DFT results

At the HSE06 hybrid DFT level, hydrogen interstitial (H_i) in low-density amorphous InGaZnO4, density 5.53 g/cc (168-atom sample no. 8) (remark: a learned potential made the glass; the activation energy is too high, to judge by measurements) shows a long-range migration barrier from the deepest site (charge +1) of 1.57 eV.